Calculated properties

Compound & Symmetry & Case & Functional & Maximum distance from Al to its first-shell neighbors [Å] & Lattice strain perpendicular to the (010) planes [%] \\
\hline
ordered In$_{0.5}$Ga$_{0.5}$AlO$_{3}$ & Cm, no. 8 & biaxial ε$_{∥}$ = +1.5%, (010) plane & PBEsol & 2.058 & -0.845 \\